otherwise H-terminated Si(001)-(2×1) with a top layer of Ge, reaction GeH2* → Ge* + H2(g) (elimination from an adsorbed fragment; the group's H leaves with one of its own H atoms) bridging the two atoms of one dimer (Ge and Ge), A = 2.36 nm² per surface cell / HSE06-D3(BJ)//r2SCAN+rVV10 (remark: not checked against measurements) / ΔE_rxn (separated products): 0.75 eV
electron-induced heterolytic cleavage Ir(O)H → IrH⁺ + O⁻ in the gas phase / CCSD(T)//ωB97X-D3(BJ) (remark: not checked against measurements; some of this molecule's thresholds have a large triples correction) / 0 K thermochemical threshold energy: 12.05 eV